DFT results

Crystal, Space group, Method, Remark, Result
rhombohedral Sr₂AuN, "R3m, rhombohedral", WC, doubtful, hole eff. mass (directional harmonic avg.) 2.712 mₑ
triclinic VNICl₃, "P1̄, triclinic", DFT-LDA, -, formation energy from the elements -0.9 eV atom⁻¹